Simulation summary

At the hybrid DFT (HSE06) level, infinite-layer LaNiO2 (at 10 GPa) shows a volume of 12.4 Å³/atom.
At the hybrid DFT (HSE06) level, CsCdBiBr6 (P312) shows a calculated smallest direct gap of 4.468 eV, a shear modulus (Hill average) of 4.13 GPa, a Young's modulus (Hill average) of 11.02 GPa, an elastic constant C11 of 22.14 GPa, an elastic constant C12 of 11.76 GPa and an elastic constant C13 of 7.82 GPa.
At the HSE12s level, Ba4CuAuAs2 (#123) shows a calculated band gap of 0.56 eV.
At the DFT (r2SCAN) level, PtAgB2F8 (#164) shows a density of 4.640 g/cm³ and a mean distance to the nearest neighbour of 1.587 Å.
According to WC, Co4Pd5PtNi2 (P1) (P1 order with 40% unlike pairs) has a density of states within about 0.4 eV of the Fermi level of 1.213 states/eV per atom, a spin polarisation near the Fermi level of -66.79 % and a largest spin moment on one atom of 1.946 μB.
According to vdW-DF-C09, BiZnPTe (#166) (remark: doubtful) has a mean electron mass of 0.24 m_e.
At the MS-B86bl level, Sr2Co3Ag4 (#69) (remark: not the ground state) shows a density of states within about 0.2 eV of the Fermi level of 0.442 states/eV per atom, a spin polarisation near the Fermi level of -25.95 % and a largest spin moment on one atom of 1.690 μB.
According to PET-OMat-S (machine-learned potential), D023 Pd3In (+1% biaxial strain in the (001) plane) has an energy relative to the unstrained cell of 1.048 meV/atom and a mean in-plane stress, positive in tension of 0.993 GPa.
According to PET-OMat-S (machine-learned potential), WCo7 (#225) has a bulk modulus of 187 GPa.
At the hybrid DFT (HSE06) level, NaSnCl3 (#6) shows a calculated smallest direct gap of 4.365 eV.
At the r²SCAN50 level, Cs8SeSTe2 (#10) shows a calculated band gap of 4.58 eV.
According to DFT (r2SCAN), ScHf2VC4 (#10) (-3% biaxial strain in the (010) plane) has a lattice constant a of 5.326 Å, a lattice constant b of 3.253 Å, a lattice constant c of 5.382 Å, a density of 9.441 g/cm³, a mean distance to the nearest neighbour of 2.161 Å and a shortest distance from C to its first shell of neighbours of 2.098 Å.
At the HSEsol level, MoRu2Zn (#225) shows a bulk modulus of 293 GPa.
At the DFT (r2SCAN) level, Ti6IrCo (I4/mmm) shows a net moment of 0.15 μB/atom.
According to DFT-PBEsol, Pb5HgO6 (#12) has an energy of formation of -0.88 eV/atom.
At the rVV10 level, C24H18N6 (#2) (at 1.5 GPa) (remark: doubtful: the cell isn't fully relaxed) shows a lowest optical phonon at the zone centre (negative if imaginary) of 53.48 cm⁻¹.